{"formula": "majindeite (Mg2Mo3O8)", "case": "O-site N (N_{O}), site 2b at 1/3 2/3 0.82, in the growth that favours it most", "xc": "r²SCAN with HSE06 band edges", "midgap formation energy [eV]": 1.44}
{"formula": "cubic STO", "case": "Sr-site Ru (Ru_{Sr})", "xc": "DD-RSH-CAM", "remark": "further charges may be stable; The perfect crystal gains by a distortion that a defect or a carrier set off in the larger supercell, so it is probably unstable at 0 K, and these numbers are for the undistorted form", "(+1/0) CTL above the VBM [eV]": 2.80, "(+1/0) CTL below the CBM [eV]": 1.47, "(0/-1) CTL above the VBM [eV]": 3.75, "(0/-1) CTL below the CBM [eV]": 0.51, "(-1/-2) CTL above the VBM [eV]": 4.06, "(-1/-2) CTL below the CBM [eV]": 0.21}
{"formula": "sphalerite (zinc sulphide)", "case": "(110) slab, outermost layer ZnS, subsurface ZnS", "xc": "DFT (r2SCAN)", "tensile surface stress τ averaged over in-plane directions [N/m]": 0.2}
{"formula": "(001)-oriented C1 Co1 Y1 surface", "sg": "P4_2/mmc", "case": "outermost layer a half-occupied layer of Y, subsurface CoC", "xc": "DFT (r2SCAN)", "work function Φ [eV]": 1.97}
{"formula": "B3 Ho1 Li6 O9", "sg": "P2_1/c", "case": "Li on the Ho site (Li_{Ho})", "xc": "DD-RSH-CAM", "remark": "further charges may be stable; 4f levels left out", "(-1/-2) CTL above the VBM [eV]": 3.44, "(-1/-2) CTL below the CBM [eV]": 5.69}
{"formula": "L10 MnIr", "sg": "P4/mmm", "case": "Mg in dilute solid solution", "xc": "DFT (r2SCAN)", "remark": "it replaces Mn", "enthalpy of solution at saturation [eV]": 0.36, "relaxation volume ΔV_rel [Å³ per solute atom]": 3.0}
{"formula": "ordered Cd0.75Zn0.25O", "sg": "Pmn2_1", "case": "Zn-site Mn (Mn_{Zn})", "xc": "r²SCAN with HSE06 band edges", "remark": "further charges may be stable; Its formation energy is below zero at every Fermi level, so either the crystal takes up this defect in bulk, or a competing phase that would limit it isn't listed", "ZPL of the conduction-band-to-defect transition (initial charge state +3) [eV]": 0.77, "relaxation energy for electron capture in charge state +3 [eV]": 0.49, "mean phonon energy ħω for electron capture at q = +3 [meV]": 42, "lower bound on the electron–phonon coupling strength (Huang–Rhys S) for electron capture at defect charge +3": 11.8, "classical NMP barrier (e⁻ capture, initial charge state +3) [eV]": 0.04}
{"formula": "Li8PbO6", "sg": "R-3", "case": "Li vacancy, site 18f at 0.02 0.37 0.88, in the growth that favours it most", "xc": "r²SCAN with HSE06 band edges", "remark": "further charges may be stable", "midgap formation energy [eV]": 0.66}
{"formula": "zinc-blende gallium(III) arsenide", "case": "Cu-Si pair (Cu_{Ga}–Si_{Ga})", "xc": "hybrid DFT (HSE06)", "remark": "shallow levels aren't counted", "maximum stable defect charge q [e]": 0, "minimum stable charge [e]": -1}
{"formula": "(021)-oriented Cu5 Mg13 Y5 surface", "sg": "Cmcm", "case": "outermost layer Mg, subsurface Mg and YMg2Cu", "xc": "DFT (r2SCAN)", "work function Φ [eV]": 3.28}
{"formula": "sapphire (aluminum oxide)", "case": "Si-vacancy pair (Si_{Al}–V_{O})", "xc": "hybrid DFT (HSE06)", "remark": "Si_Al–v_O can rearrange into a lower defect", "metastable (+1/0) CTL above the VBM [eV]": 6.50, "metastable (+1/0) CTL below the CBM [eV]": 1.61, "metastable (0/-1) CTL above the VBM [eV]": 6.07, "metastable (0/-1) CTL below the CBM [eV]": 2.03}
{"formula": "wurtzite ZnSe", "sg": "P63mc", "case": "In on Zn's site", "xc": "hybrid DFT (HSE06)", "remark": "further charges may be stable", "(+1/0) CTL above the VBM [eV]": 2.43, "(+1/0) CTL below the CBM [eV]": 0.02, "measured": "ZnSe (F-43m): defect level below the conduction band 0.0289 eV (for In, donor, Zn site), defect level below the conduction band 28.9 meV (for In, donor)"}